Computed values

(11-20)-oriented Al3Rh surface (P63/mmc, no. 194), 6.4 Å slab; HISS (remark: doubtful); work function φ: 4.62 eV
(100)-oriented NiPtTiZn surface (I-4m2, no. 119), 3.8 Å slab; r²SCAN+rVV10 (remark: doubtful); work function φ: 4.58 eV
Ti4VGa5 (P4/mmm), (110) surface, 7.7 Å film; DFT-r2SCAN; work function φ: 4.12 eV
(100)-oriented FeMoNiPt surface (I-4m2, no. 119), 3.6 Å slab; DFT-r2SCAN (remark: doubtful); work function φ: 4.73 eV
(110)-oriented Ca2Mg3Y surface (P4/mmm, no. 123), 5.4 Å slab; HISS; work function φ: 3.23 eV
(001)-oriented AuCa6Pt5 surface (Immm, no. 71), 7.3 Å slab; DFT-HSE06 (remark: doubtful); work function φ: 3.08 eV
LaMg8, thin (110)-oriented layer, film thickness ~14 Å, {100}-oriented with respect to the parent cubic axes, In in place of the outermost Mg; DFT-r2SCAN; work function φ: 4.10 eV
(11-20)-oriented NiPt2Si4 surface (R-3m, no. 166), 3.8 Å slab; DFT-PBEsol; work function φ: 4.99 eV
(10-10)-oriented In2La3Zn surface (P-3m1, no. 164), 4.7 Å slab; DFT-r2SCAN; work function φ: 2.91 eV
(100)-oriented Co3Cu4 surface (I4mm, no. 107), 6.2 Å slab; DFT-r2SCAN; work function φ: 4.43 eV
(11-20)-oriented NiPt2Ru3 surface (P3m1, no. 156), 5.4 Å slab; HISS; work function φ: 4.79 eV
Sc4PtNi3 (R-3m), (11-20) surface, 8.9 Å film; DFT-HSE06; work function φ: 3.53 eV